According to TM, a two-dimensional structure of rhombohedral S1 Sb2 Te2 in R-3m (1 layer) has a direction-averaged hole mass mh (harmonic mean) of 0.246 m₀.

At the HSEsol level, a (001) slab of tetragonal Au2 Y1 in I4/mmm (8.9 Å film) shows a calculated band-gap energy of 0.0 eV.

At the DFT (PBEsol) level, the In_Ca defect in cubic Ag1 Ca1 H6 Rh1 in F-43m (1 in 8) shows a substitution energy of 4.1 eV.

At the hybrid DFT (HSE06) level, a (100) slab of tetragonal Ca1 Fe1 N1 P1 in P4/nmm (5.4 Å film) (remark: doubtful: it includes the strain energy of another functional's geometry) shows a γ_surf of 1.2 J/m².

According to DFT (PBEsol), tetragonal Ti1 Zn5 Zr4 in P4/mmm has an E_form of -0.3 eV/atom.

According to DFT (PBEsol), the neutral Si_i defect in trigonal Si15 Sn1 in P3m1 (64-atom cell, Si-rich) (remark: doubtful: a label or description may not fit the structure that was computed) has a formation energy of 1.7 eV.

At the r2SCAN50 level, the neutral Sn_i defect in trigonal Hf1 S6 Se2 Sn3 in P3m1 (36-atom cell) shows a calculated largest energy gap near the Fermi level of 0.875 eV and a calculated E_LUMO − E_HOMO of 0.000 eV.

At the HSEsol level, a (110) slab of monoclinic Ca3 Ge4 Zn2 in C2/m (11.7 Å film) (remark: doubtful: it includes the strain energy of another functional's geometry) shows a γ_surf of 0.9 J/m².

At the r2SCAN+SOC level, hexagonal Ga1 Sr1 Zn1 in P6_3/mmc shows a D(E) averaged from about 0.2 eV below to about 0.2 eV above EF of 0.763 states/eV per atom.

According to GAM, the (11-20) surface of Ni3N in P6322 (11.4 Å film) has a D(E) averaged from about 0.2 eV below to about 0.2 eV above EF of 0.696 states/eV per atom.

According to optB88-vdW, the (100) surface of Sc2SbBi in Pbcm (8.3 Å film) has a calculated band-gap energy of 0.0 eV.

At the DFT (PBEsol) level, tetragonal HfGeO4 (hafnium germanate) in I4_1/amd shows an ε(0) of 14.

According to DFT (r2SCAN), the (110) surface of Fe6PtPdNi2 in P4mm (3.7 Å film) has a mean nearest-neighbor separation of 2.424 Å, a slab thickness between the outermost nuclei of 2.293 Å and a min. internuclear distance of 2.321 Å.

At the DFT (LDA) level, the neutral V_Sc defect (next to 2 Sc, 2 Si and 10 Zn) in orthorhombic Sc2 Si1 Zn3 in Fmmm (36-atom cell) shows a D(E) averaged from about 0.4 eV below to about 0.4 eV above EF of 0.544 states/eV per atom.

At the PET-OMat-S (machine-learned potential) level, the neutral V_Sr defect (11-fold site) in trigonal Bi2 Sr6 Zn1 in P31m (27-atom cell, from the pure elements) shows a formation energy of 1.0 eV.

At the DFT (PBEsol) level, trigonal O6 Sn1 W1 Zn1 in P-31c shows a lattice parameter a of 5.082 Å, a lattice parameter c of 9.045 Å, a crystal density of 7.617 g/cc, a mean nearest-neighbor separation of 1.960 Å and an average distance between Sn and its 6 nearest neighbours of 2.078 Å.

According to DFT (r2SCAN), the (110) surface of Cr5Al in P4/mmm (4.1 Å film) (remark: doubtful) has a mean nearest-neighbor separation of 2.551 Å, a slab thickness between the outermost nuclei of 2.287 Å and a min. internuclear distance of 2.521 Å.

According to HISS, monoclinic Ge7 Si1 in Pm has a calculated largest energy gap near the Fermi level of 0.794 eV and a calculated E_LUMO − E_HOMO of 0.794 eV.

According to DFT (PBEsol), a (110) slab of monoclinic C4 Hf5 N1 in C2/m (12.3 Å film) has a D(E) averaged from about 0.2 eV below to about 0.2 eV above EF of 0.250 states/eV per atom.

According to PET-OMat-S (machine-learned potential), cubic Hf6 In2 N1 in Fm-3m has a bulk modulus B of 124 GPa.

Measurements on undoped BaTiO3 (tetragonal, P4mm) find a band gap of 3.2 eV (approximate). According to hybrid DFT (HSE06), the Ni_Ti defect in orthorhombic BaTiO3 (barium titanium oxide) in Amm2 (1 in 8) (remark: doubtful) has a calculated largest energy gap near the Fermi level of 2.000 eV.

At the DFT (r2SCAN) level, a (001) slab of tetragonal Ca1 O5 Sr4 in I4/m (10.1 Å film) shows a γ_surf of 0.6 J/m².

According to DD-r2SCANH, WSe3O12 in R-3 has a calculated band-gap energy of 2.5 eV.

According to DFT (LDA), the (100) surface of Ga8Al3 in C2/m (8.5 Å film) (remark: doubtful: it includes the strain energy of another functional's geometry) has a γ_surf of 0.7 J/m².

At the hybrid DFT (HSE06) level, the Ir_W defect in wolframite-type magnesium tungsten oxide (1 in 8) shows a lattice parameter a of 4.680 Å, a b-axis lattice constant of 5.673 Å, a lattice parameter c of 4.934 Å, an average bond length at the dopant site (6 nearest neighbors) of 1.923 Å and an atomic volume change ΔΩ/Ω0 of -0.116 %.

According to LC-ωPBE, C substituting for N (site 3 of 3) in In4AlN5 in I-4m2 (1 in 25) has a calculated largest energy gap near the Fermi level of 5.946 eV, a calculated E_LUMO − E_HOMO of 5.946 eV, a total magnetic moment per cell of 1 μ_B and a maximum site-projected spin moment of 0.460 μ_B.

At the DFT (PBEsol) level, the neutral V_Ti defect (site 3 of 3) in rhombohedral C3 P2 Ti5 in R-3m (40-atom cell, from the pure elements) shows a formation energy of 6.1 eV.

At the DFT (r2SCAN) level, a (11-20) slab of trigonal Cd1 Pb2 S1 Te2 in P-3m1 (10.8 Å film) shows a γ_surf of 0.3 J/m².

At the DFT (LDA) level, the Cd_Ga defect in TlSe-type InGaTe2 in I4/mcm (1 in 8) (remark: doubtful: it includes the strain energy of another functional's geometry) shows a substitution energy of 0.0 eV.

At the SevenNet-l3i5 (machine-learned potential) level, monoclinic Ag2 Bi1 K3 Na1 Sb1 in Pm shows a bulk modulus B of 14 GPa.

When HfTiO4 (orthorhombic, Pbcn) is measured, the optical gap is 3.42 eV (film, annealed, indirect allowed transition, XPS Hf:Ti 0.38:0.62, optical absorption). According to hybrid DFT (HSE06), the Sc_Ti defect in orthorhombic HfTiO4 (hafnium titanate) in Pnc2 (1 in 4) has a calculated largest energy gap near the Fermi level of 4.198 eV, a calculated E_LUMO − E_HOMO of 0.000 eV, a total magnetic moment per cell of 1 μ_B and a maximum site-projected spin moment of 0.274 μ_B.

At the DFT (PBEsol) level, the Ta_Hf defect in tetragonal Ge1 Hf2 in I4/mcm (1 in 16) shows a D(E) averaged from about 0.4 eV below to about 0.4 eV above EF of 0.423 states/eV per atom.